Formula & System & Method & Remark & Result \\
\hline
am-Al2O3 with a surface OH concentration of 7.2 per nm² & surface Al atom (bonded to 5 O, and to O of the adsorbate; 2.0 Å below the adsorbate-free surface's top heavy atom) beside intact adsorbed iPrOH, adsorbate coverage of 0.90 per nm² & HSE06 ΔSCF on r2SCAN+rVV10 geometries & one small patch, and a learned potential made the glass; the surface is metastable, as it has a lower form; its calibration, in a metal, may not carry over & Al 2p3/2 binding energy (referenced to the vacuum level of the adsorbate-free surface, calibrated to one measured line) 79.87 eV \\
pristine NiAl (110) facet & surface Al atom (bonded to 6 Ni and 2 Al, and to O of the adsorbate; 0.2 Å above the adsorbate-free surface's top heavy atom) beside intact adsorbed EtCOOH, adsorbate coverage of 1.08 per nm² & RPBE ΔSCF on r2SCAN+rVV10 geometries & its lab check passed, but had no case like this; its calibration, in a metal, may not carry over & EB(Al 2p3/2) (EF = 0, calibrated to one experimental line) 72.96 eV \\
pristine RuAl (110) facet & surface Al atom (bonded to 6 Ru and 4 Al, and to Al of the adsorbate; 0.1 Å below the adsorbate-free surface's top heavy atom) beside intact adsorbed AlCl3, adsorbate coverage of 1.00 per nm² & PBEsol ΔSCF on r2SCAN+rVV10 geometries & its lab check passed, but had no case like this; its calibration, in a metal, may not carry over; at best metastable, as a reacted form is lower & EB(Al 2p3/2) (EF = 0, calibrated to one experimental line) 71.92 eV \\